According to TM, PbGe₂ (Cm) has a density of states within about 0.4 eV of the Fermi level of 0.127 states/eV per atom.
At the HSE06 level, Sc₄TiNbIn₆ (I4/mmm) shows a volume of 21.2 Å³/atom.
According to r²SCAN, HfPtGa₂ (Cmcm) has an energy of formation of -0.77 eV/atom.
According to HSE06, FeRuSi₂ (P4/mmm) has a theoretical band gap of 0.00 eV.
At the PBEsol level, Sr₂FeAgO₆ (R3̄) shows a density of states within about 0.2 eV of the Fermi level of 0.385 states/eV per atom, a spin polarisation near the Fermi level of -11.81 % and a largest spin moment on one atom of 2.377 μB.
At the LDA level, GaAl₆Sb₄As₃ (R3m) shows an energy of formation of -0.25 eV/atom.
According to HISS+SOC, TiRu₂ (Fd3̄m) (lattice parameters set to TiCo₂ values) has a theoretical band gap of 0.00 eV.
According to r²SCAN, CaMgCd₂O₄ (Cmmm) (remark: doubtful) has a hole mass (harmonic mean over directions) of 0.726 m_e.
At the B3PW91 level, ordered AlP₀.₂Sb₀.₈ (I4̄) (lattice parameters set to Ga₅PSb₄ values) shows a theoretical smallest direct gap of 2.566 eV.
According to SCAN, Cs4Zn2SnSi (Amm2) (remark: doubtful: it includes the strain energy of another functional's geometry) has an energy of formation of -0.16 eV/atom.
At the PBEsol level, LiCaCoH6 (F-43m) (-2% biaxial strain in the (110) plane) shows a lowest optical phonon at the zone centre (negative if imaginary) of 190.0 cm⁻¹, a mean electronic relative permittivity of 4.664 and a long-wavelength refractive index (mean over directions) of 2.159.
According to r²SCAN, AgCuHgSnTe₄ (I4̄) has a lowest optical phonon at the zone centre (negative if imaginary) of 28.03 cm⁻¹.